| crystal | method | shortest Si-Mo distance (adsorbate Si, surface Mo) [Å] | shortest H-Mo distance (adsorbate H, surface Mo) [Å] | longest Si–H bond in the adsorbed species [Å] | intra-adsorbate Si–Si bond length [Å] |
|---|---|---|---|---|---|
| SiH$_{2}$SiH$_{2}$ on the (111) surface of molybdenum | rev-vdW-DF2 | 2.55 | 1.94 | 1.62 | 2.50 |